Calculated properties

compound	symmetry	case	theory	remark	electron affinity [eV]	lab value
SiO2	-	(110) film, about 11 Å thick	DFT-LDA	-	4.83	-
ordered Sn0.5Ge0.5 (11-20) surface	R-3m	H-terminated 4.3 Å slab	DFT (PBEsol)	-	3.48	-
Pb4S3Te	C2/m	(100) surface, 21.3 Å film	DFT (PBE)	-	4.39	-
titanium dioxide	-	thin (110)-oriented layer, thickness ≈ 12 Å	HSEsol	-	4.09	-
Ga2O3	-	(100) film, about 12 Å thick, with In for the outermost Ga	HSE06@PBE	-	4.19	-
rubidium bromide (110) surface	Pm-3m	11.2 Å thick	HSE06@PBE	-	1.12	-
InGa2Se3	Cm	2D form, 1 layer thick	DFT-LDA	doubtful	4.42	-
Ga3AlN2P2 (010) surface	Cm	8.8 Å thick	DFT (PBEsol)	-	4.10	-
PtSnMoSe6	R3	2D form, thickness of 2 layers	DFT-LDA	doubtful: the cells may differ in a second way, such as a distortion that only some of them made, so their differences needn't come from the stated change	5.35	-
delta-gallium selenide	P63mc	2D form, thickness of 4 layers	HSE06@PBE	-	3.80	GaSe (phase not stated): electron affinity 3.35 eV
SnGeSi4	Imm2	(010) surface, 8.0 Å film, hydrogen-capped	HSE06@PBE	-	3.30	-
zinc silicon phosphide (11-20) surface	P3m1	7.5 Å thick	DFT (PBEsol)	-	4.71	-